Calculated properties

Crystal	Space group	Theory	Result
ordered Na0.5Li0.5CaCl3	R3	r2SCAN+rVV10	sodium electric field gradient (Vzz) 0.185 ×10²¹ V/m²; asymmetry parameter η of the Na EFG tensor 0.00; Na quadrupolar coupling magnitude 0.466 MHz; highest zero-field quadrupole resonance frequency of the Na nuclei 0.233 MHz; lithium electric field gradient (Vzz) 0.009 ×10²¹ V/m²; asymmetry parameter η of the Li EFG tensor 0.00
YInTe3	Ama2	r2SCAN+rVV10	a-axis hole mass mh,a 0.20 m_e; hole mass parallel to the c-axis 0.83 m_e; mh* along b 1.4 m_e